Simulation summary

Q: What does r2SCAN+D3(BJ) give for RuSe2 (C2/m, #12)?
A: The average interlayer spacing is 5.767 Å.

Task: estimate the r2SCAN+D3(BJ) result for TiSnTaS6 (Cm).
Answer: average interlayer spacing 5.801 Å

Q: What does HSE06+D3 give for Bi2In3SbTe9 (Cm)?
A: The average interlayer spacing is 10.29 Å.

Q: What does rVV10 give for NbFe2Te3 (P21/m)?
A: The average interlayer spacing is 7.139 Å.

Q: What does r2SCAN+rVV10 give for CoAlCl6 (C2, #5)?
A: The average interlayer spacing is 5.729 Å.

Q: What does r2SCAN+D3(BJ) give for BiTeSe4 (P2/m, #10)?
A: The average interlayer spacing is 6.113 Å.

Q: What does HSE06+D3 give for AsS2 (C2)?
A: The average interlayer spacing is 4.983 Å.

Task: estimate the r2SCAN+D3(BJ) result for VSn3SSe7 (Pm, #6).
Answer: average interlayer spacing 6.117 Å

Task: estimate the HSE06+D3 result for ZrPt2S2Se4 (Cm, #8).
Answer: average interlayer spacing 5.887 Å

Q: What does HSE06+D3 give for Zr3S2Se3Te (Cm, #8)?
A: The average interlayer spacing is 6.405 Å.

Q: What does r2SCAN+rVV10 give for a sheet of Ge2SeTe (Pmc21) (4 layers) (remark: doubtful: the cells may differ in a second way, such as a distortion that only some of them made, so their differences needn't come from the stated change)?
A: The average interlayer spacing is 6.014 Å.

Task: estimate the r2SCAN+D3(BJ) result for NbVS5 (P2_1/m, #11).
Answer: average interlayer spacing 7.961 Å

Task: estimate the rVV10 result for VSnPt2Se8 (C2/m, #12).
Answer: average interlayer spacing 5.455 Å

Q: What does r2SCAN+D3(BJ) give for NiV2Se6 (C2/m, #12)?
A: The average interlayer spacing is 6.081 Å.

Task: estimate the r2SCAN+D3(BJ) result for Sn2O3 (C2/m, #12).
Answer: average interlayer spacing 6.622 Å